| Formula | Symmetry | System | Theory | Remark | Result |
|---|---|---|---|---|---|
| a Si dangling bond (backed by two Ge and one Si) near the interface of HfO2/SiO2 on Si0.75Ge0.25(001) strained to Si | - | 0.6 Å into the Si0.75Ge0.25 from interface 4, the lower (001) face of Si0.75Ge0.25 against SiO2, total charge 0, reaction: Si• + NH3 → Si-NH2 + H | LC-ωPBE | one path at one site in one model; the bonds that change differ from those named; the released atom ends up bonded, not free; not checked against measurements | IS energy referenced to the separated reactants, neutral dangling bond and gas-phase NH3 0.30 eV; transition-state energy relative to the isolated neutral dangling bond and gas-phase NH3 1.76 eV; energy of the reaction-path end point relative to the neutral dangling bond and NH3 at infinite separation 1.11 eV |
| tetragonal (P42/nmc) ZrO2 with uncompensated O vacancies on 1.56% of the O sites | - | clamped to the polar phase's (001) plane at +2% biaxial strain, in its own lowest orientation, Zr32O63 cell | DFT (LDA) | the same calculation in r2SCAN+rVV10 missed its lab check; the tetragonal cell is distorted, and is tetragonal only on average | mean static relative permittivity at constant strain 18.2; static relative permittivity perpendicular to the film plane, strain held fixed, 4-fold axis lying in the plane 19.9; ε_min^S (static, smallest principal value) 14.8; intermediate principal component of the static permittivity tensor (clamped) 19.6; largest eigenvalue of the static dielectric tensor at fixed strain 20.3 |
| NiSi (nickel monosilicide) | Pnma | MnP-type structure, axes b < a < c, in shear on (001) along [010], other stresses relaxed | DFT (r2SCAN) | - | stored elastic energy under 10.9% shear deformation 45.5 meV atom⁻¹; stored elastic energy under 11.4% shear deformation 48.4 meV atom⁻¹; stored elastic energy under 12.2% shear deformation 53.9 meV atom⁻¹; stored elastic energy under 14% shear deformation 64.0 meV atom⁻¹ |
| amorphous oxide with a metal composition of In:Ga:Zn = 5:1:6 | - | O atom (bonded to 1 In and 3 Zn; 3.96 Å from the defect) at interstitial H (charge +1; as a hydroxyl; nearest metals Zn at 2.3 Å, Zn at 2.5 Å, In at 2.5 Å, In at 2.7 Å and In at 2.9 Å) | HSE06 on r2SCAN geometries | such values missed their lab check; a learned potential made the glass | nuclear quadrupole coupling constant C_Q of ¹⁷O -1.65 MHz |
| YPt2Si | Pnma | r2SCAN structure, axes c < b < a | hybrid DFT (HSE06) | - | vF (Fermi-surface average) 4.59 ×10⁵ m/s |
| single gas-phase pair of neutral Ar and Ti atoms | - | lowest electronic state found, relative to the separate atoms | scalar-relativistic PBE0 | not checked against measurements | interatomic potential energy U(r) at r = 0.5 Å 860.3 eV; interatomic potential energy U(r) at r = 0.6 Å 517.8 eV; interatomic potential energy U(r) at r = 0.7 Å 322.4 eV; interatomic potential energy U(r) at r = 0.8 Å 197.5 eV; interatomic potential energy U(r) at r = 0.9 Å 123.5 eV; interatomic potential energy U(r) at r = 1 Å 82.09 eV |
| amorphous gallium zinc oxide with an atomic Ga:Zn ratio of 1:2 | - | O atom (of those within 4 Å) whose 1s level changes most at interstitial H (charge -1) | HSE06 on r2SCAN geometries | such values missed their lab check; a learned potential made the glass; some sites include a lasting rearrangement of the glass; most sites probably have a lower form | ¹⁷O NMR quadrupolar coupling magnitude abs(C_Q), averaged over 8 sites 4.60 MHz; smallest magnitude of C_Q = e²qQ/h for ¹⁷O among 8 sites 1.43 MHz; greatest magnitude of C_Q = e²qQ/h for ¹⁷O among 8 sites 6.52 MHz; site-to-site variation in the absolute ¹⁷O quadrupole coupling constant C_Q (1σ, 8 sites) 2.00 MHz |
| F substituting for O in amorphous HfO2 sandwiched between W(110) electrodes | - | 2.1 Å from the electrode's outer plane at interface 1, at a site bonded to 1 Hf + 3 W, 8.8×10¹³ per cm² | DFT (r2SCAN) | one site in one model; the defect moves or rebonds away from this site; not checked against measurements | E_form (EF = electrode Fermi level, μ referenced to molecular F2 and O2) 0.15 eV |